HF-mediated oxidation of the Si-Si linkage of cluster SiH2F-SiH3 (silicon model) by peracetic acid in H2O, 1 mol dm⁻³ preassociated etchant, 3 further water molecules treated explicitly, oxidation in more than one elementary step by PBE0-D3(BJ)/SMD//B3LYP-D4 (remark: this method missed its lab check) → activation free energy at 25 °C (largest rise from the reactants or any earlier minimum) 62.7 kJ/mol, log10 of the pseudo-first-order Eyring rate constant per bond in s⁻¹ at 25 °C and 1 mol/L preassociated etchant 1.8
the aqueous cleavage of the Ge-F bond of Ge(OH)3-F by HF with H3O⁺, 3 further explicit waters, etchant at 1 mol/L, its parts already together, an alternative to the lowest path found, associative path by LC-ωPBE-D3(BJ)/SMD//B3LYP-D4 (remark: this method missed its lab check) → activation free energy at 25 °C (largest rise from the reactants or any earlier minimum) 47.8 kJ/mol
aqueous cleavage of the Ge-O bond of Ge(GeH3)3-OH (a cluster model of germanium) by acid hydrolysis with H3O⁺, 3 additional explicit water molecules, 1 M etchant, associative mechanism by LC-ωPBE-D3(BJ)/SMD//B3LYP-D4 (remark: this method missed its lab check; the vibrations don't confirm a saddle) → activation free energy at 25 °C (largest rise from the reactants or any earlier minimum) 31.5 kJ/mol, log10 k (Eyring, per bond, k in s⁻¹, 25 °C, 1 M etchant) 7.3
aqueous cleavage of the Si-O bond of Si(CH=CH2)(CH3)2-OSiH3 (a cluster model of a silylated oxide or low-k film) by HF2⁻, 3 additional explicit water molecules, 1 M etchant, associative mechanism by r2SCAN-D4/SMD//B3LYP-D4 (remark: this method missed its lab check) → activation free energy at 25 °C (largest rise from the reactants or any earlier minimum) 74.4 kJ/mol, log10 k (Eyring, per bond, k in s⁻¹, 25 °C, 1 M etchant) -0.2
aqueous cleavage of the Si-O bond of Si(OH)2-O in the ring Si(OH)2O(SiH2O) (a cluster model of strained SiO2) by OH⁻ with N(CH3)4⁺, 1 M pre-complexed etchant, +3 explicit H2O, associative route by r2SCAN-D4/SMD//B3LYP-D4 (remark: this method missed its lab check) → activation free energy at 25 °C (largest rise from the reactants or any earlier minimum) 30.0 kJ/mol, log10 of the pseudo-first-order Eyring rate constant per bond in s⁻¹ at 25 °C and 1 mol/L preassociated etchant 7.5
H3O⁺-assisted cleavage of the Ga–N bond by HF in water for the GaF2(H2O)-NHGa(OH)2(H2O) cluster model of GaN, with 3 extra waters treated explicitly, 1 mol L⁻¹ preassembled etchant, metal first coordinates the incoming group by ωB97M-V/SMD//B3LYP-D4 (remark: this method missed its lab check; the metal has fewer neighbors than in many solids, so may react far more easily than its film; the metal may hold too few waters; ωB97M-V's barriers on metals are below measured ones; forms with a further bridge, which can be much lower, were left out) → activation free energy at 25 °C (largest rise from the reactants or any earlier minimum) 60.6 kJ/mol, log10 of the pseudo-first-order Eyring rate constant per bond in s⁻¹ at 25 °C and 1 mol/L preassociated etchant 2.2
OH⁻-mediated Si–N bond breaking in the Si(NH2)3-NH2 cluster model of silicon nitride in water, 1 extra explicit H2O, 1 M etchant, associative mechanism by PBE0-D3(BJ)/SMD//B3LYP-D4 (remark: this method missed its lab check; with so few waters the barrier may be far off; ωB97M-V's Si-N barriers are far below those from measured etch rates) → activation free energy at 25 °C (largest rise from the reactants or any earlier minimum) 67.8 kJ/mol, log10 k (Eyring, per bond, k in s⁻¹, 25 °C, 1 M etchant) 0.9
wet-etch step in which OH⁻ breaks the Si-O bond of Si(OH)3-OH in water, 1 extra explicit H2O, 1 M etchant, associative mechanism by LC-ωPBE-D3(BJ)/SMD//B3LYP-D4 (remark: this method missed its lab check; with so few waters the barrier may be far off) → activation free energy at 25 °C (largest rise from the reactants or any earlier minimum) 50.3 kJ/mol, log10 k (Eyring, per bond, k in s⁻¹, 25 °C, 1 M etchant) 4.0
Si-O bond cleavage in Si(C6H5)(OH)2-OSiH3 by HF2⁻ in water (cluster model of a low-k film or silane monolayer), 3 additional explicit water molecules, 1 M etchant, associative mechanism by r2SCAN-D4/SMD//B3LYP-D4 (remark: this method missed its lab check) → activation free energy at 25 °C (largest rise from the reactants or any earlier minimum) 39.8 kJ/mol, log10 k (Eyring, per bond, k in s⁻¹, 25 °C, 1 M etchant) 5.8
reaction Si(SiH3)F2-SiH3 + H2O (Si-Si cleavage, aqueous, Si cluster model), in neat water with 2 additional explicit waters, associative route by ωB97M-V/SMD//B3LYP-D4 (remark: this method missed its lab check) → activation free energy at 25 °C (largest rise from the reactants or any earlier minimum) 92.5 kJ/mol, common logarithm of the transition-state theory (TST) rate per bond per second in pure water at 25 °C -3.4
solution-phase oxidation by HO2⁻ of the Si–Ge linkage in Si(GeH3)(OH)2–GeH3 (a cluster mimicking SiGe, with water as solvent), 1 M etchant, +2 explicit H2O, multi-step oxidation by ωB97M-V/SMD//B3LYP-D4 (remark: this method missed its lab check; rough, as its top isn't a saddle; ωB97M-V's barriers for Ge and SiGe are far above those from measured etch rates) → activation free energy at 25 °C (largest rise from the reactants or any earlier minimum) 29.7 kJ/mol, log10 k (Eyring, per bond, k in s⁻¹, 25 °C, 1 M etchant) 7.6, common logarithm of the per-bond second-order rate constant k2 in L mol⁻¹ s⁻¹ (Eyring theory, 25 °C, infinite dilution) 8.4
oxidation of the Al–As bond in the AlAs cluster model Al(OH)2(H2O)-AsH2 by Br2 in aqueous solution, 3 additional explicit water molecules, 1 M etchant, stepwise oxidation, alternative to the lowest pathway found by r2SCAN-D4/SMD//B3LYP-D4 (remark: this method missed its lab check; rough, as a constrained structure stands in for a saddle; the metal has fewer neighbors than in many solids, so may react far more easily than its film; the metal may hold too few waters; ωB97M-V's barriers on metals are below measured ones) → activation free energy at 25 °C (largest rise from the reactants or any earlier minimum) 8.0 kJ/mol
Si–O bond cleavage in water of the SiON model cluster Si(NH2)(OH)2–OSiH3 by F⁻ accompanied by NH4⁺, 1 M pre-complexed etchant, +3 explicit H2O, associative route by LC-ωPBE-D3(BJ)/SMD//B3LYP-D4 (remark: this method missed its lab check) → activation free energy at 25 °C (largest rise from the reactants or any earlier minimum) 63.0 kJ/mol, log10 of the pseudo-first-order Eyring rate constant per bond in s⁻¹ at 25 °C and 1 mol/L preassociated etchant 1.8
the aqueous oxidation of the Ge-Ge bond of Ge(GeH3)2(OH)-GeH3 (a cluster model of germanium) by H2O2 with HF, 3 further explicit waters, etchant at 1 mol/L, its parts already together, multistep oxidation by PBE0-D3(BJ)/SMD//B3LYP-D4 (remark: this method missed its lab check; ωB97M-V's barriers for Ge and SiGe are far above those from measured etch rates) → activation free energy at 25 °C (largest rise from the reactants or any earlier minimum) 128.3 kJ/mol, log10 of the pseudo-first-order Eyring rate constant per bond in s⁻¹ at 25 °C and 1 mol/L preassociated etchant -9.7
the aqueous cleavage of the Si-Ge bond of SiH2(GeH3)-GeH3 (a cluster model of SiGe) by OH⁻, 6 further explicit waters, etchant at 1 mol/L, associative path by ωB97M-V/SMD//B3LYP-D4 (remark: this method missed its lab check; ωB97M-V's barriers for Ge and SiGe are far above those from measured etch rates) → activation free energy at 25 °C (largest rise from the reactants or any earlier minimum) 54.6 kJ/mol, log10 k (Eyring, per bond, k in s⁻¹, 25 °C, 1 M etchant) 3.2, common logarithm of the per-bond second-order rate constant k2 in L mol⁻¹ s⁻¹ (Eyring theory, 25 °C, infinite dilution) 3.2
Si-N cleavage reaction in the SiN_x wet etch by aqueous HF (model cluster SiF3-NHSi(NH2)3), plus 3 explicit H2O, etchant conc. 1 M, proceeding associatively on a path other than the lowest found by PBE0-D3(BJ)/SMD//B3LYP-D4 (remark: this method missed its lab check; ωB97M-V's Si-N barriers are far below those from measured etch rates) → activation free energy at 25 °C (largest rise from the reactants or any earlier minimum) 48.7 kJ/mol
Si(CH3)2F-OSiH3 + H2O reaction (aqueous, H3PO4-assisted, Si-O cleavage, low-k OSG cluster model), 3 additional explicit water molecules, 1 M etchant, associative mechanism by PBE0-D3(BJ)/SMD//B3LYP-D4 (remark: this method missed its lab check) → activation free energy at 25 °C (largest rise from the reactants or any earlier minimum) 86.0 kJ/mol, log10 k (Eyring, per bond, k in s⁻¹, 25 °C, 1 M etchant) -2.3
the aqueous cleavage of the Si-C bond of SiF3-CH2Si(OH)3 (a cluster model of SiC or SiCO) by HF2⁻, 3 further explicit waters, etchant at 1 mol/L, associative path by ωB97M-V/SMD//B3LYP-D4 (remark: this method missed its lab check) → activation free energy at 25 °C (largest rise from the reactants or any earlier minimum) 104.4 kJ/mol, log10 k (Eyring, per bond, k in s⁻¹, 25 °C, 1 M etchant) -5.5, common logarithm of the per-bond second-order rate constant k2 in L mol⁻¹ s⁻¹ (Eyring theory, 25 °C, infinite dilution) -3.5
oxidation of Si(GeH3)3-H (a cluster analogue of SiGe) at its Si-H bond by ethaneperoxoic acid in aqueous media, 3 additional explicit water molecules, 1 M etchant, stepwise oxidation, alternative to the lowest pathway found by r2SCAN-D4/SMD//B3LYP-D4 (remark: this method missed its lab check) → activation free energy at 25 °C (largest rise from the reactants or any earlier minimum) 92.5 kJ/mol
the aqueous cleavage of the Si-Si bond of SiH(SiH3)2-SiH3 (a cluster model of silicon) by OH⁻, 4 further explicit waters, etchant at 1 mol/L, associative path by ωB97M-V/SMD//B3LYP-D4 (remark: this method missed its lab check) → activation free energy at 25 °C (largest rise from the reactants or any earlier minimum) 57.3 kJ/mol, log10 k (Eyring, per bond, k in s⁻¹, 25 °C, 1 M etchant) 2.8, common logarithm of the per-bond second-order rate constant k2 in L mol⁻¹ s⁻¹ (Eyring theory, 25 °C, infinite dilution) 2.8
Si–Si bond oxidation by H2O2 in the presence of NH3 in water (SiH2(OH)-SiH3 cluster model of Si), 1 mol dm⁻³ preassociated etchant, 3 further water molecules treated explicitly, oxidation in more than one elementary step by DLPNO-CCSD(T)/CBS//B3LYP-D4 plus ωB97M-V/SMD solvation (remark: this method missed its lab check) → activation free energy at 25 °C (largest rise from the reactants or any earlier minimum) 50.6 kJ/mol, log10 of the pseudo-first-order Eyring rate constant per bond in s⁻¹ at 25 °C and 1 mol/L preassociated etchant 3.9
HF2⁻-mediated Si–N bond breaking in the Si(OH)3-NH2 cluster model of silicon nitride in water, 2 additional explicit water molecules, 1 M etchant, associative mechanism by DLPNO-CCSD(T)/CBS//B3LYP-D4 plus ωB97M-V/SMD solvation (remark: this method missed its lab check; ωB97M-V's Si-N barriers are far below those from measured etch rates) → activation free energy at 25 °C (largest rise from the reactants or any earlier minimum) 46.7 kJ/mol, log10 k (Eyring, per bond, k in s⁻¹, 25 °C, 1 M etchant) 4.6
Ge–Ge bond breaking in Ge(GeH3)2(OH)–GeH3 by F⁻ accompanied by NH4⁺ in aqueous medium, a molecular model of germanium, 3 additional explicit water molecules, 1 M preassociated etchant, direct pathway without adduct formation by ωB97M-V/C-PCM//B3LYP-D4 (remark: this method missed its lab check; ωB97M-V's barriers for Ge and SiGe are far above those from measured etch rates) → activation free energy at 25 °C (largest rise from the reactants or any earlier minimum) 129.5 kJ/mol, log10 of the pseudo-first-order Eyring rate constant per bond in s⁻¹ at 25 °C and 1 mol/L preassociated etchant -9.9
HF2⁻-mediated Si–N bond breaking in the Si(OH)3-NHSiH3 cluster model of silicon nitride in water, 4 additional explicit water molecules, 1 M etchant, associative mechanism by r2SCAN-D4/SMD//B3LYP-D4 (remark: this method missed its lab check; ωB97M-V's Si-N barriers are far below those from measured etch rates) → activation free energy at 25 °C (largest rise from the reactants or any earlier minimum) 36.9 kJ/mol, log10 k (Eyring, per bond, k in s⁻¹, 25 °C, 1 M etchant) 6.3
scission of the Si-O bond of SiH(CH3)2-OSiH3 by water in aqueous medium, with SiH(CH3)2-OSiH3 a cluster model of a silylated oxide or low-k film, direct pathway with no adduct intermediate, in pure water, 3 extra water molecules treated explicitly by DLPNO-CCSD(T)/CBS//B3LYP-D4 plus ωB97M-V/SMD solvation (remark: this method missed its lab check) → activation free energy at 25 °C (largest rise from the reactants or any earlier minimum) 135.6 kJ/mol, common logarithm of the transition-state theory (TST) rate per bond per second in pure water at 25 °C -11.0
Ge-N scission by HF at an oxidized Ge nitride surface (aqueous, cluster model GeF3-NHGe(OH)3), 3 additional explicit water molecules, 1 M etchant, associative mechanism by LC-ωPBE-D3(BJ)/SMD//B3LYP-D4 (remark: this method missed its lab check) → Δ‡G at 25 °C (greatest increase from the reactants or any preceding local minimum, counting those off the path) 56.5 kJ/mol, log10 k (Eyring, per bond, k in s⁻¹, 25 °C, 1 M etchant) 2.9
aqueous Si-O scission with H3PO4 as the etching species (SiF3-OSi(OH)3 cluster for SiO2), plus 6 explicit H2O, etchant conc. 1 M, proceeding associatively on a path other than the lowest found by r2SCAN-D4/SMD//B3LYP-D4 (remark: this method missed its lab check) → activation free energy at 25 °C (largest rise from the reactants or any earlier minimum) 40.8 kJ/mol
cleavage of the Si–O bond in the Al silicate model cluster SiF3-OAl(OH)2(H2O) by aqueous HF2⁻, second alternative to the lowest reaction path found, via an associative mechanism, 3 extra explicit waters, c(etchant) = 1 mol/L by ωB97M-V/C-PCM//B3LYP-D4 (remark: this method missed its lab check; the metal has fewer neighbors than in many solids, so may react far more easily than its film; the metal may hold too few waters; forms with a further bridge, which can be much lower, were left out) → activation free energy at 25 °C (largest rise from the reactants or any earlier minimum) 54.5 kJ/mol
the aqueous cleavage of the Hf-O bond of HfF3-OSi(OH)3 (a cluster model of a silicate of Hf) by HF with H3O⁺, 3 further explicit waters, etchant at 1 mol/L, its parts already together, an alternative to the lowest path found, a path on which the metal first binds the new group by LC-ωPBE-D3(BJ)/SMD//B3LYP-D4 (remark: this method missed its lab check; the metal has fewer neighbors than in many solids, so may react far more easily than its film; the metal may hold too few waters; ωB97M-V's barriers on metals are below measured ones; forms with a further bridge, which can be much lower, were left out) → activation free energy at 25 °C (largest rise from the reactants or any earlier minimum) 43.2 kJ/mol
HF attack on cluster-modeled low-k organosilicate (Si(OH)3-CH3) in water with Si-C bond rupture, 6 additional explicit water molecules, 1 M etchant, associative mechanism by ωB97M-V/C-PCM//B3LYP-D4 (remark: this method missed its lab check) → activation free energy at 25 °C (largest rise from the reactants or any earlier minimum) 174.3 kJ/mol, log10 k (Eyring, per bond, k in s⁻¹, 25 °C, 1 M etchant) -17.7
aqueous OH⁻ cleavage of the Si-Sb bond of the Si(OH)3-SbH2 cluster, a model of antimony-doped silicon, 3 additional explicit water molecules, 1 M etchant, associative mechanism by LC-ωPBE-D3(BJ)/SMD//B3LYP-D4 (remark: this method missed its lab check) → activation free energy at 25 °C (largest rise from the reactants or any earlier minimum) 54.4 kJ/mol, log10 k (Eyring, per bond, k in s⁻¹, 25 °C, 1 M etchant) 3.3
H3PO4-induced Al–O bond scission in Al(OH)2(H2O)-OSi(OH)3 (a cluster representing aluminum silicate) in water, microsolvated by 3 additional H2O, etchant at 1 M, associative route (new group binds the metal first), not the lowest identified by PBE0-D3(BJ)/SMD//B3LYP-D4 (remark: this method missed its lab check; the metal has fewer neighbors than in many solids, so may react far more easily than its film; the metal may hold too few waters; ωB97M-V's barriers on metals are below measured ones; forms with a further bridge, which can be much lower, were left out) → activation free energy at 25 °C (largest rise from the reactants or any earlier minimum) 35.5 kJ/mol